We ran DD-PBE0 on HSE06 geometries on Al on Zr's site next to W on Hf's site in HfZrO4 in Pc (polar orthorhombic phase, Hf and Zr in alternate (001) planes, charge 0, spin 1/2, about C1 symmetry, nucleus: O with 1 W at 1.91 Å, 1 Hf at 2.23 Å and 1 Zr at 2.23 Å, 1.91 Å from the atom with the most spin) and found that its ¹⁷O isotropic hyperfine coupling constant is 1.33 MHz, its electron–nuclear dipolar coupling constant T for ¹⁷O (A∥ = A_iso + 2T) is -5.80 MHz, its ¹⁷O quadrupolar coupling constant CQ is 3.09 MHz and its spin-up minus spin-down electron count in the atom's Voronoi cell is 0.033 electrons.

We ran r2SCAN on HSE06 geometries on the Y–Ti complex (YZr–TiZr) in monoclinic zirconium oxide (charge 0, spin 1/2, about C1 symmetry, nucleus: O with 1 Ti at 1.86 Å, 1 Zr at 2.14 Å and 1 Y at 2.47 Å, 2.33 Å from the atom with the most spin) (remark: a lower, rearranged state exists; in a test radical the isotropic part was over 25% off the all-electron value) and found that its ¹⁷O isotropic hyperfine coupling constant is -38.9 MHz and its electron–nuclear dipolar coupling constant T for ¹⁷O (A∥ = A_iso + 2T) is -35.2 MHz.

We ran DD-PBE0 on HSE06 geometries on Hf on Al's site next to a vacancy of O in α-Al2O3 in R-3c (charge -2, spin 1/2, about C1 symmetry, nucleus: O with 4 Al at 1.88 to 1.93 Å, 3.38 Å from the atom with the most spin) and found that its ¹⁷O isotropic hyperfine coupling constant is -30.9 MHz, its electron–nuclear dipolar coupling constant T for ¹⁷O (A∥ = A_iso + 2T) is -2.95 MHz and its spin-up minus spin-down electron count in the atom's Voronoi cell is 0.028 electrons.

When the Y–Si complex (YHf–SiHf) in hafnon (hafnium orthosilicate) (charge -2, spin 1/2, about C1 symmetry, nucleus: O with 2 Si at 1.65 to 1.74 Å and 1 Y at 2.32 Å, 1.74 Å from the atom with the most spin) is calculated with PBEsol on HSE06 geometries, the ¹⁷O isotropic hyperfine coupling constant is -28.0 MHz, the electron–nuclear dipolar coupling constant T for ¹⁷O (A∥ = A_iso + 2T) is -7.24 MHz, the ¹⁷O quadrupolar coupling constant CQ is -4.14 MHz and the spin-up minus spin-down electron count in the atom's Voronoi cell is 0.044 electrons.

We ran DD-PBE0 on HSE06 geometries on a vanadium dopant on a Ti site in anatase (titania) (charge 0, spin 1/2, about Cs symmetry, nucleus: O with 1 V at 1.77 Å and 2 Ti at 2.05 to 2.07 Å, 1.77 Å from the atom with the most spin) and found that its ¹⁷O isotropic hyperfine coupling constant is 6.69 MHz, its electron–nuclear dipolar coupling constant T for ¹⁷O (A∥ = A_iso + 2T) is 1.80 MHz, its ¹⁷O quadrupolar coupling constant CQ is -1.53 MHz and its spin-up minus spin-down electron count in the atom's Voronoi cell is -0.038 electrons.

We ran DD-PBE0 on HSE06 geometries on the N–Li complex (NO–LiMg) in periclase (magnesia) (charge 0, spin 1, about C2v symmetry, nucleus: O with 6 Mg at 2.09 to 2.11 Å, 3.01 Å from the atom with the most spin, mean of 2 alike) and found that its ¹⁷O isotropic hyperfine coupling constant is 1.34 MHz, its electron–nuclear dipolar coupling constant T for ¹⁷O (A∥ = A_iso + 2T) is -0.13 MHz, its ¹⁷O quadrupolar coupling constant CQ is -0.29 MHz and its spin-up minus spin-down electron count in the atom's Voronoi cell is -0.003 electrons.

When an Os dopant on a Hf site (OsHf) in monoclinic hafnium dioxide (charge +3, spin 1/2, about C1 symmetry, nucleus: O with 1 Os at 1.96 Å and 2 Hf at 2.14 to 2.16 Å, 1.96 Å from the atom with the most spin) is calculated with hybrid DFT (HSE06), the ¹⁷O isotropic hyperfine coupling constant is -1.45 MHz, the electron–nuclear dipolar coupling constant T for ¹⁷O (A∥ = A_iso + 2T) is -6.18 MHz, the ¹⁷O quadrupolar coupling constant CQ is -7.08 MHz, the quadrupole asymmetry parameter is 0.25, the spin-up minus spin-down electron count in the atom's Voronoi cell is 0.021 electrons and the Np↑ − Np↓ in the atom's PAW sphere is 0.011 electrons.

We ran hybrid DFT (HSE06) on an Au dopant on a Ge site (AuGe) in rutile germanium oxide in P4₂/mnm (charge 0, spin 1/2, about C2h symmetry, nucleus: O with 2 Ge at 1.86 Å and 1 Au at 1.98 Å, 1.98 Å from the atom with the most spin, mean of 2 alike) and found that its ¹⁷O isotropic hyperfine coupling constant is -41.5 MHz, its electron–nuclear dipolar coupling constant T for ¹⁷O (A∥ = A_iso + 2T) is -7.73 MHz, its ¹⁷O quadrupolar coupling constant CQ is 9.79 MHz, its quadrupole asymmetry parameter is 0.45, its spin-up minus spin-down electron count in the atom's Voronoi cell is 0.043 electrons and its l = 0 projected spin population in the atom's PAW sphere is 0.005 electrons.

We ran r2SCAN on HSE06 geometries on the Ti–O complex (TiAl–ON) in wurtzite aluminium nitride in P6₃mc (charge -1, spin 3/2, about C1 symmetry, nucleus: O with 3 Al at 1.80 to 1.91 Å and 1 Ti at 2.16 Å, part of the defect, 2.16 Å from the atom with the most spin) (remark: in a test radical the isotropic part was over 25% off the all-electron value) and found that its ¹⁷O isotropic hyperfine coupling constant is -23.7 MHz and its electron–nuclear dipolar coupling constant T for ¹⁷O (A∥ = A_iso + 2T) is 2.19 MHz.

When Fe on Ga's site next to Zn on Ga's site in beta-Ga2O3 in C2/m (charge +2, spin 3, on the Ga site with 4 O at a mean 1.84 Å and the Ga site with 6 O at a mean 2.00 Å, about C1 symmetry, nucleus: O with 2 Ga at 1.90 to 2.03 Å and 1 Zn at 1.98 Å, 3.63 Å from the atom with the most spin) is calculated with r2SCAN on HSE06 geometries (remark: the ground state is unsure; in a test radical the isotropic part was over 25% off the all-electron value), the ¹⁷O isotropic hyperfine coupling constant is -16.9 MHz and the electron–nuclear dipolar coupling constant T for ¹⁷O (A∥ = A_iso + 2T) is -15.7 MHz.

We ran DD-PBE0 on HSE06 geometries on the S–Al complex (SO–AlSi) in alpha-quartz silicon dioxide in P3₂21 (charge 0, spin 1/2, about C1 symmetry, nucleus: O with 2 Si at 1.61 to 1.62 Å, 3.36 Å from the atom with the most spin) and found that its ¹⁷O isotropic hyperfine coupling constant is -4.94 MHz, its electron–nuclear dipolar coupling constant T for ¹⁷O (A∥ = A_iso + 2T) is -1.34 MHz, its ¹⁷O quadrupolar coupling constant CQ is -5.42 MHz and its spin-up minus spin-down electron count in the atom's Voronoi cell is 0.011 electrons.

When the vacancy–Li complex (VZn–LiZn) in wurtzite zinc(II) oxide in P6₃mc (charge -1, spin 1, about C1 symmetry, nucleus: O with 2 Zn at 1.97 Å and 1 Li at 1.99 Å, with the most spin) is calculated with PBEsol on HSE06 geometries, the ¹⁷O isotropic hyperfine coupling constant is -11.0 MHz, the electron–nuclear dipolar coupling constant T for ¹⁷O (A∥ = A_iso + 2T) is -40.5 MHz, the ¹⁷O quadrupolar coupling constant CQ is -6.93 MHz and the spin-up minus spin-down electron count in the atom's Voronoi cell is 0.592 electrons.

We ran PBEsol on HSE06 geometries on the vacancy–Si complex (VO–SiLa) in hexagonal lanthanum(III) oxide in P-3m1 (charge +2, spin 1/2, on the O site with 6 La at a mean 2.73 Å, about Cs symmetry, nucleus: O with 4 La at 2.35 to 2.45 Å, 2.35 Å from the atom with the most spin) and found that its ¹⁷O isotropic hyperfine coupling constant is -6.73 MHz, its electron–nuclear dipolar coupling constant T for ¹⁷O (A∥ = A_iso + 2T) is -0.80 MHz, its ¹⁷O quadrupolar coupling constant CQ is -0.76 MHz and its spin-up minus spin-down electron count in the atom's Voronoi cell is 0.008 electrons.

We ran r2SCAN on HSE06 geometries on a vanadium dopant on a Ti site in tetragonal strontium titanium oxide (charge -1, spin 1, about C1 symmetry, nucleus: O with 1 Ti at 1.93 Å, 1 V at 1.96 Å and 4 Sr at 2.68 to 2.81 Å, 1.96 Å from the atom with the most spin) (remark: some of the distortion may be the host's own; in a test radical the isotropic part was over 25% off the all-electron value) and found that its ¹⁷O isotropic hyperfine coupling constant is 2.23 MHz and its electron–nuclear dipolar coupling constant T for ¹⁷O (A∥ = A_iso + 2T) is -1.60 MHz.

We ran hybrid DFT (HSE06) on a Tc dopant on an In site (TcIn) in bixbyite indium sesquioxide in Ia-3 (charge +2, spin 1, on the In site with 6 O at a mean 2.19 Å, about C2 symmetry, nucleus: O with 1 Tc at 1.92 Å and 3 In at 2.31 to 2.36 Å, 1.92 Å from the atom with the most spin, mean of 2 alike) and found that its ¹⁷O isotropic hyperfine coupling constant is -4.06 MHz, its electron–nuclear dipolar coupling constant T for ¹⁷O (A∥ = A_iso + 2T) is 4.08 MHz, its ¹⁷O quadrupolar coupling constant CQ is 3.22 MHz, its quadrupole asymmetry parameter is 0.68, its spin-up minus spin-down electron count in the atom's Voronoi cell is 0.089 electrons and its l = 0 projected spin population in the atom's PAW sphere is 0.001 electrons.

When the vacancy–Zr complex (VY–ZrY) in bixbyite yttrium(III) oxide (charge -1, spin 1/2, on the Y site with 6 O at a mean 2.28 Å and the Y site with 6 O at a mean 2.28 Å, about C1 symmetry, nucleus: O with 4 Y at 2.26 to 2.37 Å, 2.76 Å from the atom with the most spin) is calculated with PBEsol on HSE06 geometries (remark: this charge is never the stable one), the ¹⁷O isotropic hyperfine coupling constant is -4.83 MHz, the electron–nuclear dipolar coupling constant T for ¹⁷O (A∥ = A_iso + 2T) is -13.0 MHz, the ¹⁷O quadrupolar coupling constant CQ is -0.99 MHz and the spin-up minus spin-down electron count in the atom's Voronoi cell is 0.085 electrons.